{"formula": "amorphous InGaZnO4", "case": "O atom (bonded to 1 In, 1 Ga and 2 Zn; 2.94 Å from the defect) at interstitial H (charge -1; as H on metal; nearest metals In at 2.1 Å, In at 2.1 Å, Zn at 2.7 Å, Ga at 2.7 Å and In at 2.7 Å)", "xc": "r²SCAN", "remark": "not checked against measurements; a learned potential made the glass; usually not the lowest form at this charge; without the cell's charged background, about 0.2 eV higher per unit of positive charge; with the core hole its sign may differ", "initial-state O 1s binding-energy shift (relative to its element's mean in the defect-free film) [eV]": 0.10, "initial-state O 1s binding-energy shift (relative to the same atom without the defect) [eV]": -0.07}